DFT results

crystal  symmetry  functional  result
La₂Te  Pnma  GGA-PBEsol  shear modulus 20 GPa; Young's modulus 52 GPa
GaHfRu  P6̄2m  GGA-PBEsol  shear modulus 101 GPa; Young's modulus 259 GPa
ordered CaTe₀.₅Se₀.₅  R3m  r²SCAN+rVV10  formation energy -1.8 eV per atom
F₆Hg₂Mg₂O  Fd3̄m  r²SCAN  shear modulus 39 GPa; Young's modulus 105 GPa
Be₃Mo  R3̄m  r²SCAN  density 5.30 g/cm³; energy above competing phases 11 meV/atom; cohesive energy 4.51 eV/atom; states at Fermi level 0.19 per eV per atom
Cu5Ag  P4/mmm  r²SCAN  formation energy 0.1 eV per atom
CuInMg₂S₄  Pmn2₁  a fit to the RPA's screening (on r²SCAN's bands)  inverse range of the screening 1.22 Å⁻¹
MoRu3  P63/mmc  isotropic Eliashberg theory in PBEsol  superconducting temperature by isotropic Eliashberg theory 4.9 K